When a neutral Al vacancy (site 1 of 2) in BaPtAl2 (R3m) (32-atom cell, from the pure elements) is calculated with HSE06 (remark: doubtful: it includes the strain energy of another functional's geometry), the formation energy is 1.7 eV.
When the neutral gallium vacancy (V_Ga) in Sc2Co3Ga (R-3m, No. 166) (24-atom supercell, elemental reference states) is calculated with PBEsol, the formation energy is 3.0 eV.
When a neutral Sc vacancy in a sheet of Sc2CF2 (35-atom cell, from the pure elements) is calculated with SevenNet-l3i5 (machine-learned potential), the formation energy is 4.7 eV.
We ran r2SCAN+SOC on the neutral cadmium vacancy (V_Cd) (site 1 of 2) in Cd2Hg2ZnS5 (Cm, No. 8) (50-atom supercell, elemental reference states) (remark: doubtful: it includes the strain energy of another functional's geometry) and found that its formation energy is 4.0 eV.
When a neutral palladium interstitial (Pd_i) in Ba2SrPd9 (C2/m, No. 12) (36-atom supercell, elemental reference states) is calculated with vdW-DF3-opt1 (remark: doubtful: it includes the strain energy of another functional's geometry), the formation energy is 1.6 eV.
When the neutral indium vacancy (V_In) (site 2 of 2) in CaIn6Sn (P4/mmm, No. 123) (32-atom supercell, elemental reference states) is calculated with HSE06 (remark: doubtful: it includes the strain energy of another functional's geometry), the formation energy is 0.6 eV.
When the neutral sulfur vacancy (V_S) (site 2 of 2) in Zn7S2Te5 (R3m, No. 160) (42-atom supercell, elemental reference states) is calculated with HSE06, the formation energy is 3.6 eV.
When a neutral Ga-on-P antisite (site 1 of 3) in In3Ga2P5 (Imm2) (30-atom cell, from the pure elements) is calculated with r2SCAN+D3(BJ)-ATM (remark: doubtful: it includes the strain energy of another functional's geometry), the formation energy is 2.6 eV.
We ran PBEsol on the neutral niobium vacancy (V_Nb) in HfNbAu (P4/nmm, No. 129) (24-atom supercell, elemental reference states) and found that its formation energy is 2.8 eV.
When a neutral Mg vacancy in MgIr2O6 (P42/mnm) (36-atom cell, from the pure elements) is calculated with r2SCAN+D3(BJ), the formation energy is 7.6 eV.
We ran MACE-MPA-0 (machine-learned potential) on the neutral copper vacancy (V_Cu) in Sr3Rh2Cu (R-3c, No. 167) (24-atom supercell, elemental reference states) and found that its formation energy is 0.6 eV.
We ran MACE-MPA-0 (machine-learned potential) on a neutral Mo vacancy in VMoMn4 (F-43m) (24-atom cell, from the pure elements) and found that its formation energy is 3.4 eV.
When the neutral indium vacancy (V_In) (site 3 of 4) in ordered InTe0.5Se0.5 (P3m1, No. 156) (32-atom supercell, elemental reference states) is calculated with LDA (remark: doubtful: it includes the strain energy of another functional's geometry), the formation energy is 2.0 eV.
When a neutral Au-on-Mn antisite in MnAu5Al (P4/mmm) (28-atom cell, from the pure elements) is calculated with PBEsol, the formation energy is 0.0 eV.
When a neutral Ni-on-La antisite in La2NiGeO6 (C2/m) (30-atom cell, from the pure elements) is calculated with LDA (remark: not the ground state; doubtful: it includes the strain energy of another functional's geometry), the formation energy is 8.7 eV.
We ran LDA on a neutral K vacancy (13-fold site) in K2Na2SSe (P4mm) (24-atom cell, from the pure elements) (remark: doubtful: it includes the strain energy of another functional's geometry) and found that its formation energy is 3.4 eV.
We ran PBEsol on the neutral platinum vacancy (V_Pt) (site 4 of 5) in WPt14Pd (P4/mmm, No. 123) (32-atom supercell, elemental reference states) and found that its formation energy is 1.3 eV.
We ran MACE-MPA-0 (machine-learned potential) on neutral antisite magnesium on the rhodium sublattice (Mg_Rh) in Mg3Rh2NiIn3 (P-62m, No. 189) (27-atom supercell, elemental reference states) and found that its formation energy is 0.8 eV.
When a neutral Si vacancy in LuCu2Si2 (I4/mmm) (25-atom cell, from the pure elements) is calculated with PBEsol, the formation energy is 2.2 eV.
We ran HSE06 on a neutral C interstitial in HfZrCS (P-6m2) (32-atom cell, from the pure elements) (remark: doubtful: it includes the strain energy of another functional's geometry) and found that its formation energy is 3.1 eV.
We ran PBEsol on the neutral tantalum vacancy (V_Ta) in TaFeAs (Pnma, No. 62) (24-atom supercell, elemental reference states) and found that its formation energy is 1.5 eV.
When the neutral silver vacancy (V_Ag) in CaAg2Zn2 (I4/mmm, No. 139) (25-atom supercell, elemental reference states) is calculated with r2SCAN+D3(BJ)-ATM, the formation energy is 0.9 eV.
When a neutral hydrogen interstitial defect (H_i) in LaTa4O12 (Im-3m, No. 229) (34-atom supercell, elemental reference states) is calculated with PBEsol, the formation energy is 2.4 eV.
When the neutral bismuth vacancy (V_Bi) in Sr2ZnAsBi (Cmc21, No. 36) (30-atom supercell, elemental reference states) is calculated with PBEsol (remark: doubtful), the formation energy is 2.5 eV.